Simulation summary

formula	system	functional	remark	result
a free-standing (110) film of 8 cation layers cut from tetragonal (P42/nmc) HfO2	indexed on a 3.6 × 3.6 × 5.2 Å cell, with 2 H2O taken up on each face per 26 Å² cell	one-shot HSE06 on r2SCAN+rVV10 orbitals and geometries	not checked against measurements; it may have no barrier to the lower form; sensitive to the arrangement of H; only metastable; the k-mesh can miss a band edge	Eea relative to the bulk conduction-band edge (mean of both sides) 0.32 eV
a free-standing (001) film of 6 cation layers cut from polar orthorhombic (Pca21) ZrO2	polar axis c, 1×2 cell, with 1 × (O²⁻ added on the positive face and O²⁻ taken off on the negative face) per 53 Å² cell	one-shot HSE06 on r2SCAN+rVV10 orbitals and geometries	not checked against measurements; the k-mesh can miss a band edge	EA (bulk band edge, positive polar face) 2.53 eV; electron affinity E_vac − EC (bulk EC, surface with negative bound polarization charge) 3.14 eV
a free-standing (001) film of 6 cation layers cut from polar orthorhombic (Pca21) Hf0.5Zr0.5O2	polar axis c, Hf and Zr in alternate planes, at +1.5% biaxial strain, with 1 × (OH⁻ added on the positive face and H⁺ added on the negative face) per 27 Å² cell	r2SCAN+rVV10	not checked against measurements; sensitive to the arrangement of H; the k-mesh can miss a band edge	EA (bulk band edge, positive polar face) 2.34 eV; electron affinity E_vac − EC (bulk EC, surface with negative bound polarization charge) 1.99 eV